First-principles data

HSE06 on r²SCAN+rVV10 geometries predicts that a freestanding (001)-oriented HfO<sub>2</sub> thin film 4 cation layers thick, cut from the ferroelectric orthorhombic Pca2_1 phase (polar along c, added OH⁻/H⁺ ion pairs at 1 per 26 Å² cell, anion on the positive face and cation on the negative) (remark: not checked against measurements; sensitive to the arrangement of H; the k-mesh can miss a band edge) has a surface ionization energy at the positive end of the polarization of 7.12 eV, an ionization energy of the negative polar surface of 7.13 eV, an electron affinity of the positive polar surface of 2.13 eV, an electron affinity E<sub>vac</sub> − E<sub>C</sub> on the side with negative bound polarization charge of 2.14 eV and a computed bandgap energy (counting any surface states) of 5.0 eV.

HSE06 on r²SCAN+rVV10 geometries gives a freestanding (110)-oriented nonpolar Pbcn Hf<sub>0.5</sub>Zr<sub>0.5</sub>O<sub>2</sub> thin film with a thickness of 3 cation layers (indexing cell: 5.0 × 5.7 × 5.2 Å, cation order: alternating Hf/Zr planes, adsorbates: none) (remark: this method missed its lab check; the k-mesh can miss a band edge) an ionisation energy from the bulk band edge (mean of both faces) of 7.64 eV.

one-shot HSE06 on r²SCAN+rVV10 orbitals and geometries predicts that a free-standing (111) film of 5 cation layers cut from polar orthorhombic (Pca21) ZrO2 (polar axis c, with 1 × (F⁻ added on the positive face and O replaced by F on the negative face) per 46 Å² cell) (remark: not checked against measurements; the k-mesh can miss a band edge) has a surface ionization energy at the positive end of the polarization of 8.10 eV, an ionization energy of the negative polar surface of 7.75 eV, an electron affinity of the positive polar surface of 2.62 eV, an electron affinity E<sub>vac</sub> − E<sub>C</sub> on the side with negative bound polarization charge of 2.27 eV and a computed bandgap energy (counting any surface states) of 5.5 eV.